Computed values

At the DFT (PBE) level, Sr3VRuO7 (space group I4mm) shows a unit-cell parameter a of 3.929 Å and a lattice constant c of 20.21 Å.